Task: estimate the r²SCAN with HSE06 band edges result for ZrB₁₂ on a CdSe(0001) substrate (remark: this method failed its lab check).
Answer: Schottky barrier Φ_n -0.34 eV and Schottky barrier Φ_p 1.75 eV

Q: What does r²SCAN+rVV10 with HSE06 band edges give for the cubic ScAl₃(110)/cubic HfO₂(110) interface (remark: this method failed a lab check: a barrier's change between two metals on one substrate)?
A: The Schottky barrier Φ_n is 1.03 eV and the Schottky barrier Φ_p is 4.40 eV.

Q: What does r²SCAN+rVV10 give for cubic LaRh₂(110) on pyrochlore-type La₂Zr₂O₇(110) (remark: this method failed a lab check: work of separation)?
A: The work of separation W_sep is 1.31 J/m².

Task: estimate the HSE06 result for Ir-for-Ti substitution at the C49-TiSi₂(131)//Si(111) interface (1.3 x 10^14 cm^-2) (remark: another sort of site lies lower; an idealized interface; the same calculation in r2SCAN failed its lab check).
Answer: segregation energy E_seg referenced to C49-TiSi₂ bulk (negative = favors interface) -2.44 eV and change in the conduction-band Schottky barrier with dopant segregation (doped − undoped) -0.14 eV

Q: What does r²SCAN with HSE06 band edges give for a largely disordered Ta₃Ca gate electrode on a-ZrO₂, interfacial oxygen 2 nm⁻² (remark: a learned potential made the glass; doubtful)?
A: The Schottky barrier Φ_p is 4.224 eV.

Task: estimate the r²SCAN+rVV10 with HSE06 band edges result for orthorhombic SrCaGe(100) covered by cubic GeTe(100).
Answer: valence band discontinuity ΔE_v (positive if higher in GeTe) 0.10 eV and conduction band discontinuity ΔE_c (positive if higher in GeTe) -0.48 eV

Q: What does r²SCAN+rVV10 with HSE06 band edges give for the NaCl-type PaN(100)/tetragonal CaO₂(001) interface (remark: this method failed a lab check: a barrier's change between two metals on one substrate)?
A: The Schottky barrier Φ_n is 3.02 eV and the Schottky barrier Φ_p is 2.09 eV.

Task: estimate the r²SCAN+rVV10 result for tetragonal AlGaAs₂(100) [zincblende (110)] on tetragonal Ga₂AsP(112) [zincblende (110)], coincidence cell 4.
Answer: ideal work of separation 1.97 J/m², shortest cross-interface distance d_min 2.37 Å and dipole at the interface -0.12 eV

Q: What does r²SCAN+rVV10 with HSE06 band edges give for orthorhombic SrV₂O₆(001) covered by cubic MgTe₂(110)?
A: The valence band discontinuity ΔE_v (positive if higher in MgTe₂) is 3.41 eV and the conduction band discontinuity ΔE_c (positive if higher in MgTe₂) is 0.94 eV.

Task: estimate the r²SCAN+rVV10 with dielectric-dependent hybrid r²SCAN band edges result for tetragonal Ga₂AsP(100) [zincblende (110)] covered by tetragonal CuInSe₂(110) (remark: not checked against measurements).
Answer: valence band discontinuity ΔE_v (positive if higher in CuInSe₂) -0.03 eV and conduction band discontinuity ΔE_c (positive if higher in CuInSe₂) -1.10 eV

Q: What does r²SCAN+rVV10 give for Pm-3m LaAlO3(110), distorted by relaxation, on Fm-3m Cu(111) (remark: this method missed its lab check)?
A: The film's through-thickness static dielectric constant κ is 29.7.

Q: What does r²SCAN+rVV10 with HSE06 band edges give for the TaN(112̄0) (P6̄m2)/orthorhombic ScAlN₂(100) [wurtzite (11-20)] interface (remark: this method failed a lab check: a barrier's change between two metals on one substrate)?
A: The Schottky barrier Φ_n is 1.72 eV and the Schottky barrier Φ_p is 2.49 eV.

Task: estimate the HSE06 with spin–orbit coupling result for In₀.₄₃₇₅Ga₀.₅₆₂₅As/In₀.₂₅Al₀.₇₅As on a (001) InP substrate.
Answer: conduction band discontinuity ΔE_c (positive if higher in In₀.₂₅Al₀.₇₅As) 0.782 eV, valence band discontinuity ΔE_v (positive if higher in In₀.₄₃₇₅Ga₀.₅₆₂₅As) 0.344 eV, calculated bandgap of In₀.₄₃₇₅Ga₀.₅₆₂₅As 0.627 eV and calculated bandgap of In₀.₂₅Al₀.₇₅As 1.753 eV

Q: What does r²SCAN+rVV10 give for hexagonal ScB₂(0001) on cubic CoAl₂O₄(111) (remark: this method failed a lab check: work of separation)?
A: The work of separation W_sep is 2.38 J/m².

Task: estimate the r2SCAN result for YPt₃ on a diamond(111) substrate.
Answer: interface energy per unit area 3.52 J/m²

Q: What does r2SCAN give for ErPt₃ on an AlGaN₂(0001̄) substrate?
A: The interface energy per unit area is 1.40 J/m².

Q: What does r2SCAN give for a crystalline TaN gate electrode on a-HfSiO₄ (remark: a learned potential made the glass)?
A: The Φ_m of the separated electrode is 5.111 eV and the rigid work of separation is 0.597 J/m².

Task: estimate the r²SCAN+rVV10 result for C11b TaNi₂(110) on tetragonal BaO₂(001) (remark: this method failed a lab check: work of separation).
Answer: work of separation W_sep 4.47 J/m²

Q: What does r²SCAN+rVV10 give for P4/mmm NbRu(101) on R-3m KLaO2(10-14) (remark: this method failed a lab check: work of separation)?
A: The work of separation W_sep is 1.31 J/m².

Task: estimate the HSE06 result for Ge_Si at the C54-TiSi₂(311)/Si(111) interface (1.3 x 10^14 cm^-2) (remark: an idealized interface; the same calculation in r2SCAN failed its lab check).
Answer: change in the conduction-band Schottky barrier with dopant segregation (doped − undoped) -0.01 eV

Task: estimate the r²SCAN+rVV10 result for rhombohedral B₆As(0001) on hexagonal GaS(0001).
Answer: work of separation W_sep 1.05 J/m², shortest film–substrate distance 1.83 Å and interfacial dipole energy -0.84 eV

Task: estimate the r²SCAN+rVV10 result for tetragonal Ni₂B(101) on hexagonal InGaO₃(101̄0) (remark: this method failed a lab check: work of separation).
Answer: work of separation W_sep 1.41 J/m²

Task: estimate the r²SCAN+rVV10 result for orthorhombic V₂C(010) on cubic Ca₃SnO(110).
Answer: shortest film–substrate distance 2.33 Å and interfacial dipole energy 1.62 eV

Task: estimate the HSE06 result for NiSi₀.₅Ge₀.₅(101̄)//Si₀.₅Ge₀.₅(111) interface, Bi on Ge/Si site (1.88 x 10^14 cm^-2) (remark: an idealized interface; the same calculation in r2SCAN failed its lab check).
Answer: Φ_Bn 0.43 eV and φ_B,p 0.49 eV